## bare ruthenium(0001), reaction HfCp(NMe2)3 → C11H22HfN3* + H* (by C-H scission; HfCp(NMe2)3 = (cyclopentadienyl)tris(dimethylamido)hafnium) at a full inhibitor layer of trimethoxy(propyl)silane (bound by Si(nPr)(OMe)3 → SiC6H15O3* + ½ H2; 1.9 per nm²), in-plane cell area 1.57 nm²
r²SCAN+rVV10 results
remark: an unconfirmed saddle; the inhibitors move aside, over an unknown barrier
atoms-in-molecules (AIM) charge of the reacting Ru atom at the transition state: 0.04 e
atoms-in-molecules (AIM) charge of the reacting C atom at the transition state: 0.27 e
atoms-in-molecules (AIM) charge of the reacting H atom at the transition state: -0.06 e